{"formula": "ordered W0.6Mo0.4 (010) surface", "sg": "Fmmm, #69", "case": "thickness t = 4.5 Å", "xc": "DFT (PBEsol)", "average nearest-neighbor distance ⟨dNN⟩ [angstrom]": 2.569, "film thickness (nucleus to nucleus) [angstrom]": 2.139, "closest atom–atom distance [angstrom]": 2.503}